Calculated properties

* HfWTi2C4 (space group R-3m): DFT (PBEsol) electronic density of states near the Fermi level (within about 0.4 eV) 0.283 states/eV per atom
* monoclinic HfTe3 (space group P21/m, No. 11), Nb substitutional on Hf, substituted fraction x = 1/8: r2SCAN meta-GGA electronic density of states near the Fermi level (within about 0.4 eV) 0.277 states/eV per atom
* monoclinic Co8NiZr3 (space group Cm, No. 8), neutral antisite Zr on the Co sublattice (site 1 of 4), simulation box of 36 atoms: SOGGA electronic density of states near the Fermi level (within about 0.4 eV) 1.325 states/eV per atom, DOS spin polarization near EF -40.00 %, net magnetic moment of the simulation cell (spin only) 17.46 Bohr magnetons, maximum local spin moment 1.057 Bohr magnetons
* monoclinic C4Nb3Ti5 (space group Cm, No. 8), neutral C vacancy (site 1 of 3), simulation box of 24 atoms: r2SCAN meta-GGA electronic density of states near the Fermi level (within about 0.4 eV) 0.654 states/eV per atom
* tetragonal Ga2Nb5Sb (space group I4/mcm, No. 140), neutral Nb vacancy (4-fold site), simulation box of 32 atoms: DFT (PBEsol) electronic density of states near the Fermi level (within about 0.4 eV) 0.505 states/eV per atom
* orthorhombic AgCo3 (space group Pmmn, No. 59): HSE06 hybrid DFT electronic density of states near the Fermi level (within about 0.4 eV) 0.259 states/eV per atom, DOS spin polarization near EF -2.88 %, maximum local spin moment 2.324 Bohr magnetons
* tetragonal Ba4NZn4 (space group I4/mmm, No. 139): r2SCAN meta-GGA electronic density of states near the Fermi level (within about 0.4 eV) 0.692 states/eV per atom
* Hf4N5 (space group I4/m), P substituting for N (4-fold site), 1 in 20: BEEF-vdW electronic density of states near the Fermi level (within about 0.4 eV) 0.195 states/eV per atom
* A15 SnV3, Sb substitutional on Sn, substituted fraction x = 1/8: HSE12s electronic density of states near the Fermi level (within about 0.4 eV) 0.778 states/eV per atom
* tetragonal AsMnOZn (space group P4/nmm, No. 129): DFT (PBEsol) (remark: doubtful) electronic density of states near the Fermi level (within about 0.4 eV) 0.372 states/eV per atom
* rhombohedral BiCa2Sb (space group R3m, No. 160): r2SCAN meta-GGA electronic density of states near the Fermi level (within about 0.4 eV) 0.157 states/eV per atom
* cubic PdSn2 (space group Fm-3m, No. 225): DFT-LDA (remark: doubtful) electronic density of states near the Fermi level (within about 0.4 eV) 0.396 states/eV per atom
* tetragonal AsCaHMn (space group P4/nmm, No. 129): r2SCAN meta-GGA electronic density of states near the Fermi level (within about 0.4 eV) 0.370 states/eV per atom, DOS spin polarization near EF -18.78 %, maximum local spin moment 4.140 Bohr magnetons
* NbVGe2Sb2 (space group P4mm): DFT-LDA electronic density of states near the Fermi level (within about 0.4 eV) 0.389 states/eV per atom
* LaZn5Ga2 (space group Immm): r²SCAN+D3(BJ)-ATM electronic density of states near the Fermi level (within about 0.4 eV) 0.264 states/eV per atom
* orthorhombic Ca2Ge4IrRh (space group Amm2, No. 38), Al substitutional on Ge (next to 1 Ge, 2 Ir and 1 Rh), substituted fraction x = 1/16: r2SCAN meta-GGA electronic density of states near the Fermi level (within about 0.4 eV) 0.384 states/eV per atom
* hexagonal C2NbTa (space group P-6m2, No. 187), Cr substitutional on Nb, substituted fraction x = 1/8: r²SCAN+rVV10 electronic density of states near the Fermi level (within about 0.4 eV) 0.392 states/eV per atom, DOS spin polarization near EF 9.04 %, maximum local spin moment 2.277 Bohr magnetons
* trigonal NiRh2Ru7 (space group P3m1, No. 156), Co substitutional on Ru (site 5 of 7), with 14.3% cobalt: HSE06 hybrid DFT (remark: doubtful: the cell isn't fully relaxed) electronic density of states near the Fermi level (within about 0.4 eV) 0.658 states/eV per atom, DOS spin polarization near EF -6.65 %, net magnetic moment of the simulation cell (spin only) 3.598 Bohr magnetons, maximum local spin moment 2.301 Bohr magnetons
* orthorhombic Al2Mn (space group Fddd, No. 70): AM05+SOC electronic density of states near the Fermi level (within about 0.4 eV) 0.662 states/eV per atom, maximum local spin moment 1.184 Bohr magnetons, maximum magnitude of the site-projected orbital moment 0.045 Bohr magnetons
* layered perovskite MoO4Sr2 (space group I4/mmm, No. 139): DFT-LDA electronic density of states near the Fermi level (within about 0.4 eV) 0.367 states/eV per atom
* rhombohedral Al2CuNiPt2 (space group R3m, No. 160), neutral Cu vacancy, simulation box of 24 atoms: r²SCAN+SOC electronic density of states near the Fermi level (within about 0.4 eV) 0.527 states/eV per atom
* trigonal LiMn2Se6Zr (space group P-3m1, No. 164), neutral Se vacancy (next to 3 Zr), simulation box of 30 atoms: MVS electronic density of states near the Fermi level (within about 0.4 eV) 0.462 states/eV per atom, DOS spin polarization near EF 64.78 %, maximum local spin moment 3.939 Bohr magnetons
* monoclinic Ge3Si5Ti3Zr (space group P2, No. 3), Ga substitutional on Ge (next to 2 Ge, 7 Si, 3 Ti and 2 Zr), substituted fraction x = 1/9: r2SCAN meta-GGA electronic density of states near the Fermi level (within about 0.4 eV) 0.371 states/eV per atom
* Nb14WZn (space group P4/mmm), neutral Nb vacancy (site 2 of 5), 32-atom cell: HSE06 hybrid DFT electronic density of states near the Fermi level (within about 0.4 eV) 0.842 states/eV per atom